First-principles data

formula & space group & method & result \\
\hline
AlCuRuSc & #47 & r²SCAN & imaginary part of the interband dielectric function at 3 eV 13; imaginary part of the interband dielectric function at 5 eV 9.4 \\
Al₃Ag₂Y₂ & #63 & r²SCAN & imaginary part of the interband dielectric function at 3 eV 9.0; imaginary part of the interband dielectric function at 5 eV 8.5 \\
Ni₂TaB₄ & #71 & r²SCAN & imaginary part of the interband dielectric function at 3 eV 14; imaginary part of the interband dielectric function at 5 eV 11 \\
Pd₂₀Sr₃P₆ & #225 & r²SCAN & imaginary part of the interband dielectric function at 3 eV 9.1; imaginary part of the interband dielectric function at 5 eV 5.3 \\
BaYCo4P4 & P4/mmm & r²SCAN & imaginary part of the interband dielectric function at 0.5 eV 34; imaginary part of the interband dielectric function at 0.75 eV 34; imaginary part of the interband dielectric function at 1 eV 29; imaginary part of the interband dielectric function at 1.25 eV 19; imaginary part of the interband dielectric function at 1.5 eV 14; imaginary part of the interband dielectric function at 2 eV 12 \\
Ca2MgIn8 & P4/mmm & r²SCAN & imaginary part of the interband dielectric function at 0.5 eV 128; imaginary part of the interband dielectric function at 0.75 eV 72; imaginary part of the interband dielectric function at 1 eV 58; imaginary part of the interband dielectric function at 1.25 eV 40; imaginary part of the interband dielectric function at 1.5 eV 28; imaginary part of the interband dielectric function at 2 eV 15 \\
Cu₃PdBa₄ & #25 & r²SCAN & imaginary part of the interband dielectric function at 3 eV 8.3; imaginary part of the interband dielectric function at 5 eV 2.8 \\
Ca3Ni7Sn2 & R-3m & r²SCAN & imaginary part of the interband dielectric function at 3 eV 8.8; imaginary part of the interband dielectric function at 5 eV 5.5 \\
Pd₅CaSrAs₂ & #123 & r²SCAN & imaginary part of the interband dielectric function at 0.5 eV 58; imaginary part of the interband dielectric function at 0.75 eV 45; imaginary part of the interband dielectric function at 1 eV 33; imaginary part of the interband dielectric function at 1.25 eV 13; imaginary part of the interband dielectric function at 1.5 eV 11; imaginary part of the interband dielectric function at 2 eV 12 \\
Ni4Zn & I4/m & r²SCAN & imaginary part of the interband dielectric function at 0.5 eV 68; imaginary part of the interband dielectric function at 0.75 eV 58; imaginary part of the interband dielectric function at 1 eV 46; imaginary part of the interband dielectric function at 1.25 eV 39; imaginary part of the interband dielectric function at 1.5 eV 27; imaginary part of the interband dielectric function at 2 eV 19 \\
SnIn₂Pd₈ & #71 & r²SCAN & imaginary part of the interband dielectric function at 0.5 eV 41; imaginary part of the interband dielectric function at 0.75 eV 29; imaginary part of the interband dielectric function at 1 eV 25; imaginary part of the interband dielectric function at 1.25 eV 26; imaginary part of the interband dielectric function at 1.5 eV 23; imaginary part of the interband dielectric function at 2 eV 18 \\
Ga₂AgRhSc₄ & #166 & r²SCAN & imaginary part of the interband dielectric function at 3 eV 12; imaginary part of the interband dielectric function at 5 eV 9.6 \\
Pd₃ZrGe₂ & #26 & r²SCAN & imaginary part of the interband dielectric function at 0.5 eV 60; imaginary part of the interband dielectric function at 0.75 eV 39; imaginary part of the interband dielectric function at 1 eV 35; imaginary part of the interband dielectric function at 1.25 eV 28; imaginary part of the interband dielectric function at 1.5 eV 24; imaginary part of the interband dielectric function at 2 eV 16 \\
Y5Mg & P4/mmm & r²SCAN & imaginary part of the interband dielectric function at 0.5 eV 36; imaginary part of the interband dielectric function at 0.75 eV 28; imaginary part of the interband dielectric function at 1 eV 28; imaginary part of the interband dielectric function at 1.25 eV 28; imaginary part of the interband dielectric function at 1.5 eV 19; imaginary part of the interband dielectric function at 2 eV 14 \\
Pt2AuB2 & I4/mmm & r²SCAN & imaginary part of the interband dielectric function at 3 eV 19; imaginary part of the interband dielectric function at 5 eV 11 \\
GaZn₂Ca₃ & #123 & r²SCAN & imaginary part of the interband dielectric function at 3 eV 6.1; imaginary part of the interband dielectric function at 5 eV 4.6 \\